First-principles data

Formula; Space group; Case; experimental value; Theory; Remark; Result
triclinic AuCu₅Sn₅Bi; P1; neutral Sn vacancy (site 1 of 5), 24-atom supercell; -; HSE03; -; electronic density of states near the Fermi level (within about 0.4 eV) 0.330 states/eV per atom
orthorhombic CoNi₃GeSi₃; Pmm2; Ni-site Au (10-fold site), sublattice concentration 1/12; -; r2SCAN; -; energy of substitution 1.74 eV
rhombohedral CsSrBr₃ (112̄0); R3c; 4.2-Å-thick slab; -; SCAN+rVV10; -; electron affinity 1.89 eV
hexagonal Pt₂B; P6₃/mmc; Pt-site Co, sublattice concentration 1/16; -; r2SCAN; -; "electronic density of states near the Fermi level (within about 0.4 eV) 0.492 states/eV per atom; spin polarization near EF -10.92 %; max. atomic spin moment ms 1.820 μ_B"
CrB-type NiB; -; Ni-site Sn, sublattice concentration 1/12; -; LDA; -; electronic density of states near the Fermi level (within about 0.4 eV) 0.438 states/eV per atom
monoclinic YCuSe₂; P2₁/c; Y-site Hf, sublattice concentration 1/8; -; r2SCAN; -; energy of substitution 3.01 eV
La4Te3S5; P2; -; -; PBEsol; -; volume per atom 25.3 Å³/atom
hexagonal KBaMo₆Te₆; P6̄; -; -; r2SCAN; doubtful; electronic density of states near the Fermi level (within about 0.4 eV) 0.271 states/eV per atom
orthorhombic LaTiO₃; -; O-site F (5-fold site), 4.17% F doping; -; PBEsol; -; electronic density of states near the Fermi level (within about 0.4 eV) 0.486 states/eV per atom
Cs3AuGe4; Pmmn; (100) surface, 17.8 Å film; -; PBEsol; -; surface energy per unit area 0.28 J/m^2
InSnBi; P3m1; (11-20) surface, 8.5 Å film; -; TM; doubtful; electronic density of states near the Fermi level (within about 0.2 eV) 0.517 states/eV per atom
rhombohedral SrLaAsS; R3m; -; -; PBEsol; -; bulk modulus B0 58 GPa
tetragonal Ca₂MgPt₄Al₃; P4̄m2; neutral Pt vacancy (site 3 of 3), 40-atom supercell; -; HSE06; -; electronic density of states near the Fermi level (within about 0.4 eV) 0.345 states/eV per atom
rock-salt MgSe; Fm-3m; -; -; LAK; -; volume per atom 20.8 Å³/atom
MgAl2O4; Cmcm; -; MgAl2O4 (Fd-3m): formation enthalpy -2299.1 kJ/mol (298.15 K, oxide melt solution calorimetry); SevenNet-0+D3(BJ) (machine-learned potential); -; enthalpy of formation -3.02 eV per atom
cubic BaSr₃O₄; Pm3̄m; O-site S (next to 6 Sr), sublattice concentration 1/16; -; RS-DDH; -; "calculated width of the largest electronic gap close to EF 4.812 eV; calculated highest occupied to lowest unoccupied eigenvalue gap 4.812 eV"
tetragonal LaRhPF; P4/nmm; -; -; SevenNet-l3i5 (machine-learned potential); -; volume per atom 17.9 Å³/atom
monoclinic Ba₂Pt₈As; Cm; neutral Pt vacancy (next to 1 As and 7 Pt), 33-atom supercell; -; HSE03; -; electronic density of states near the Fermi level (within about 0.4 eV) 0.424 states/eV per atom
Zr3NbC2N2; R-3m; (11-20) surface, 8.1 Å film; -; r2SCAN; -; electron work function 2.85 eV
rhombohedral W₃TeO₁₂; R3̄; -; -; r2SCAN; -; "photon energy at which the absorption coefficient reaches 10 μm⁻¹ 2.886 eV; optical reflectivity at a wavelength of 589 nm 23.26 %; refractive index at 589 nm 2.863; optical extinction coefficient at a wavelength of 589 nm 0.000; refractive index at 193 nm 1.178; optical extinction coefficient at a wavelength of 193 nm 1.279"
SrCu₃; -; (112̄0) slab, about 10 Å thick, with zinc in place of the outermost copper; -; vdW-DF2; doubtful; electronic density of states near the Fermi level (within about 0.2 eV) 0.430 states/eV per atom
tetragonal MgSeO₄ (100); I4̄; 10.8-Å-thick slab; -; LDA; -; electron affinity 5.18 eV
Ba5Nb4O15; P-3m1; Ca substituting for Nb (3-fold site), 1 in 4; -; r2SCAN; -; calculated highest occupied to lowest unoccupied eigenvalue gap 0.988 eV
cubic Li₂CdSb; Fm3̄m; -; -; r2SCAN; -; "a-axis length 6.773 Å; crystal density 5.304 g/cm^3; average distance from each atom to its closest neighbor 2.933 Å; shortest nearest-neighbor distance 2.933 Å"